At the BLYP level, Sr$_2$Ag (I4/mmm, tetragonal) (remark: doubtful) shows an average DOS within approximately ±0.2 eV of the Fermi level of 0.876 states/eV per atom.

According to mBEEF, CeC$_2$ (cerium dicarbide) (I4/mmm, tetragonal) has an average DOS within approximately ±0.2 eV of the Fermi level of 1.628 states/eV per atom and a mean Fermi speed of 1.501 10⁵ m/s.

According to HSEsol+SOC, BaCaCu (P4/nmm, tetragonal) (constrained to the BaCaZn lattice) has an average DOS within approximately ±0.2 eV of the Fermi level of 0.785 states/eV per atom.

At the HSE06 level, Ti2Rh (I4/mmm) (-1.2% biaxial strain in the (001) plane) (remark: doubtful: the average over energy may be far from the value at the Fermi level itself, and can even change the other way) shows an average DOS within approximately ±0.2 eV of the Fermi level of 0.332 states/eV per atom.

At the LDA level, MoSbBi (I4/mmm) (at 1 GPa) shows an average DOS within approximately ±0.2 eV of the Fermi level of 0.552 states/eV per atom.

At the PBEsol level, LaY2NC2 (P-3m1) (-1% biaxial strain in the (0001) plane) shows an average DOS within approximately ±0.2 eV of the Fermi level of 1.096 states/eV per atom, a total energy per atom referenced to zero strain of 2.448 meV/atom and a half-trace of the in-plane stress tensor (compression negative) of -2.420 GPa.

According to r2SCAN, Ag$_4$RhNi (I422, tetragonal) has an average DOS within approximately ±0.2 eV of the Fermi level of 0.453 states/eV per atom, a spin polarisation near the Fermi level of -28.26 %, a largest single-site spin moment (m$_{max}$) of 0.809 μ_B, an orientationally averaged unscreened plasma frequency of 5.458 eV, an in-plane Drude plasma frequency of 4.895 eV and a Drude plasma energy ħω_p along the c axis of 6.437 eV.

According to WC, NbPdSi (I4mm, tetragonal) has an average DOS within approximately ±0.2 eV of the Fermi level of 0.581 states/eV per atom and a mean Fermi speed of 3.543 10⁵ m/s.

According to PBEsol, ZrNbV$_4$ (F$\bar{4}$3m, cubic) (+0.5% [111] uniaxial strain) has an average DOS within approximately ±0.2 eV of the Fermi level of 1.719 states/eV per atom, a total energy per atom referenced to zero strain of 0.056 meV/atom and a uniaxial stress (tension positive) of 0.204 GPa.

At the HSEsol level, Ge$_2$Si$_7$C (R3m, rhombohedral) shows an average DOS within approximately ±0.2 eV of the Fermi level of 0.025 states/eV per atom.

According to LDA (VWN), NiPt$_2$ (I4/mmm, tetragonal) has an average DOS within approximately ±0.2 eV of the Fermi level of 1.674 states/eV per atom, a mean Fermi speed of 3.255 10⁵ m/s, a spin polarisation near the Fermi level of -30.72 % and a largest single-site spin moment (m$_{max}$) of 0.720 μ_B.

At the PBEsol level, ScCoFeGe$_2$ (I$\bar{4}$m2, tetragonal) (-0.75% (001) biaxial strain) shows an average DOS within approximately ±0.2 eV of the Fermi level of 0.666 states/eV per atom, a total energy per atom referenced to zero strain of 1.332 meV/atom and a half-trace of the in-plane stress tensor (compression negative) of -1.728 GPa.

According to revTPSS, T′-phase lanthanum cuprate (-2% (001) biaxial strain) has an average DOS within approximately ±0.2 eV of the Fermi level of 0.102 states/eV per atom.

At the PBEsol level, Fe$_2$Pd$_2$Al (R$\bar{3}$m, rhombohedral) shows an average DOS within approximately ±0.2 eV of the Fermi level of 0.820 states/eV per atom, a spin polarisation near the Fermi level of -53.70 %, a polycrystalline shear modulus in the Voigt-Reuss-Hill approximation of 49.84 GPa, a Hill-averaged Young's modulus of 136.6 GPa, a second-order elastic constant C$_{11}$ of 294.1 GPa and a second-order elastic constant C$_{12}$ of 152.4 GPa.

According to r2SCAN+rVV10, V$_3$S$_2$ (I4/mmm, tetragonal) (at p = 1.5 GPa) has an average DOS within approximately ±0.2 eV of the Fermi level of 0.661 states/eV per atom.

At the SOGGA11 level, V$_3$CuN (Pm$\bar{3}$m, cubic) shows an average DOS within approximately ±0.2 eV of the Fermi level of 1.146 states/eV per atom, a polycrystalline shear modulus in the Voigt-Reuss-Hill approximation of 78.81 GPa, a Hill-averaged Young's modulus of 209.3 GPa, a second-order elastic constant C$_{11}$ of 323.9 GPa, a second-order elastic constant C$_{12}$ of 142.7 GPa and a second-order elastic constant C$_{44}$ of 71.79 GPa.

At the HSE06 level, Ca₂NiPtN (P4/mmm, tetragonal) shows an average DOS within approximately ±0.2 eV of the Fermi level of 0.323 states/eV per atom, a polycrystalline shear modulus in the Voigt-Reuss-Hill approximation of 48.02 GPa, a Hill-averaged Young's modulus of 122.4 GPa, a second-order elastic constant C$_{11}$ of 144.8 GPa, a second-order elastic constant C$_{12}$ of 40.07 GPa and a second-order elastic constant C$_{13}$ of 45.09 GPa.

At the r2SCAN+rVV10 level, Hf1 Se2 Te2 V1 (P6̄m2) (fixed HfMoSe₂Te₂ cell) shows an average DOS within approximately ±0.2 eV of the Fermi level of 0.428 states/eV per atom, a spin polarisation near the Fermi level of 28.06 % and a largest single-site spin moment (m$_{max}$) of 1.373 μ_B.

At the r2SCAN level, CaSn$_4$ (I4/mmm, tetragonal) shows an average DOS within approximately ±0.2 eV of the Fermi level of 0.511 states/eV per atom, an orientationally averaged unscreened plasma frequency of 4.861 eV, an in-plane Drude plasma frequency of 3.939 eV, a Drude plasma energy ħω_p along the c axis of 6.314 eV, a ⟨ρλ⟩ (orientational average) of 16.73 10⁻¹⁶ Ω m² and an in-plane ρ$_0$ × λ (⊥ c) of 22.56 10⁻¹⁶ Ω m².

According to PBEsol+SOC, χ-WCo$_3$ (-3% (0001) biaxial strain) has an average DOS within approximately ±0.2 eV of the Fermi level of 0.906 states/eV per atom, a largest single-site spin moment (m$_{max}$) of 0.243 μ_B and a maximum magnitude of the site-projected orbital moment of 0.008 μ_B.

According to PBEsol+SOC, TiV$_4$Mo$_3$ (P4/mmm, tetragonal) has an average DOS within approximately ±0.2 eV of the Fermi level of 1.312 states/eV per atom.

According to OFR2, BaRuAs (P4/nmm, tetragonal) (-2% (001) biaxial strain) has an average DOS within approximately ±0.2 eV of the Fermi level of 0.697 states/eV per atom, a total energy per atom referenced to zero strain of 8.463 meV/atom and a half-trace of the in-plane stress tensor (compression negative) of -2.277 GPa.

At the HISS level, WMoTaC$_3$ (P$\bar{6}$, hexagonal) shows an average DOS within approximately ±0.2 eV of the Fermi level of 0.281 states/eV per atom.

At the LDA level, Pb$_7$Sn$_3$ (C2/m, monoclinic) (under biaxial strain of +2% in the (001) plane, other dimensions fixed) shows an average DOS within approximately ±0.2 eV of the Fermi level of 0.497 states/eV per atom.

At the PBEsol level, Pd$_3$In (Pm$\bar{3}$m, cubic) (+1.5% (111) biaxial strain) shows an average DOS within approximately ±0.2 eV of the Fermi level of 0.837 states/eV per atom, a mean Fermi speed of 3.458 10⁵ m/s, a total energy per atom referenced to zero strain of 5.891 meV/atom and a half-trace of the in-plane stress tensor (compression negative) of 3.868 GPa.

At the HSE06 level, Pb$_3$Be$_2$S$_5$ (R$\bar{3}$m, rhombohedral) shows an average DOS within approximately ±0.2 eV of the Fermi level of 0.047 states/eV per atom.

According to BLYP, Ti$_4$ZnC$_2$Sb (P$\bar{6}$m2, hexagonal) (constrained to the Ti$_4$AuC$_2$Sb lattice) has an average DOS within approximately ±0.2 eV of the Fermi level of 0.559 states/eV per atom.

According to HSE06, W3Rh2Pt (P3m1) has an average DOS within approximately ±0.2 eV of the Fermi level of 0.711 states/eV per atom.

At the N12 level, Heusler Co2MnGa (Fm-3m) shows an average DOS within approximately ±0.2 eV of the Fermi level of 0.529 states/eV per atom, a mean Fermi speed of 1.810 10⁵ m/s, a spin polarisation near the Fermi level of 77.13 % and a largest single-site spin moment (m$_{max}$) of 2.610 μ_B. As measured, it has an ordered moment of 3 μB (L21, for Mn).

According to r2SCAN, LaNbSi$_3$ (P6$_3$/mmc, hexagonal) has an average DOS within approximately ±0.2 eV of the Fermi level of 0.455 states/eV per atom.

According to PBEsol, Ni$_2$Si (dinickel silicide) (Fm$\bar{3}$m, cubic) has an average DOS within approximately ±0.2 eV of the Fermi level of 0.680 states/eV per atom and a mean Fermi speed of 4.362 10⁵ m/s.

According to HSE06, Mg$_2$RuGa (Imm2, orthorhombic) has an average DOS within approximately ±0.2 eV of the Fermi level of 0.170 states/eV per atom and a mean Fermi speed of 7.454 10⁵ m/s.